First-principles data

BP (F-43m), C on P's site at the coherent twin boundary on (111), a rotation twin, charge -1, relative to its site in the bulk on the polar fault's lower-energy side by PBEsol on rescaled r2SCAN geometries (VASP) (remark: not checked against measurements; uncertain by about 0.005 eV from the potential step across the fault) -> site energy ΔE in a hexagonal (h) stacking environment, 1.0 Å from the centre of the planar defect towards the cation-terminated face 0.070 eV, relative defect energy ΔE at a cubic (k) site 1.6 Å from the fault mid-plane towards the anion-polar face 0.042 eV, segregation energy in a cubic-stacked layer 3.6 Å from the fault centre towards the cation face 0.007 eV